PBEsol+D3(BJ)-ATM run on cubic ThO2 (space group Fm-3m), +2% isotropic strain within the (001) plane (remark: doubtful) finished: mean electron effective mass = 1.41 m_e